compound; symmetry; case; functional; remark; formation energy from the elements [eV per atom]
orthorhombic NbTiS4; Pmn21; -; MACE-MPA-0 (machine-learned potential); doubtful: it relaxed to a cell whose proportions differ from the given one's by over 8%; -1.03
hexagonal Dy8CoGa3; P63mc; -; PBE; -; -0.41
rhombohedral GeScGaTe4; R3m; -; PET-MAD-S 1.6 (machine-learned potential); doubtful: it includes the strain energy of another functional's geometry; -0.59
tetragonal LaYAl2O6; P4/mmm; -; PW91; doubtful: it includes the strain energy of another functional's geometry; -3.36
In5PAs3Sb; Cm; -; revPBE; doubtful: it includes the strain energy of another functional's geometry; -0.22
rhombohedral K4AsF; R-3m; -; PET-MAD-S 1.6 (machine-learned potential); -; -1.16
cubic MgZnGa4O8; F-43m; -; PBEsol; -; -2.07
TaWMoP3; P-6m2; P-6m2 order with 14% unlike pairs; PBE; doubtful: it includes the strain energy of another functional's geometry; -0.66
tetragonal LiMgBi; P4/nmm; -; optB88-vdW; -; -0.42
rhombohedral ReSSe; R3m; -; MACE-MPA-0 (machine-learned potential); doubtful: it includes the strain energy of another functional's geometry; -0.19
rhombohedral Al7PAs5Sb; R3m; -; LDA; -; -0.45
tetragonal Al4AsSb3; P-4m2; -; PET-MAD-S 1.6 (machine-learned potential); -; -0.33
tetragonal Fe2Pt3Ni3; P-4m2; -; PBEsol; doubtful: it includes the strain energy of another functional's geometry; -0.14
rhombohedral Ga4NPAs2; R3m; -; PET-MAD-S 1.6 (machine-learned potential); -; -0.28
monoclinic HfZr2TiO8; C2/m; -; MACE-MPA-0 (machine-learned potential); -; -3.44
rhombohedral Li2HCl; R-3m; -; PBE; -; -1.04
hexagonal TaRuN2; P-6; -; PET-MAD-S 1.6 (machine-learned potential); -; -0.44
cubic AgAu2Sn; F-43m; -; SCAN; -; 0.01
trigonal CdBeSSe; P3m1; -; RPBE; -; -0.49
rhombohedral PtSi4C4Sn; R3m; -; rev-vdW-DF2; -; -0.15
Sr5V3Cr2O15; P-3m1; -; PBE+U; -; -2.81
rhombohedral NaPF6 (sodium hexafluorophosphate); R-3; -; SevenNet-0 (machine-learned potential); -; -2.69
monoclinic Mn2AlSb; P21; -; PET-OMat-S (machine-learned potential); -; -0.02
trigonal WMo3S4Te4; P3m1; -; r2SCAN+rVV10; doubtful: it includes the strain energy of another functional's geometry; -0.55